{"compound": "gas-phase dissociation AlH(OEt)⁻ → AlH⁻ + OEt", "method": "ωB97M-V//ωB97X-D3(BJ)", "remark": "not checked against measurements; a structure keeps a stray imaginary mode", "D(0 K) [eV]": 4.39}
{"compound": "the gas-phase dissociation W(N2)⁺ → W⁺ + N2", "method": "ωB97M-V//ωB97X-D3(BJ)", "remark": "not checked against measurements; includes a large, rough spin-orbit shift", "D(0 K) [eV]": 1.21}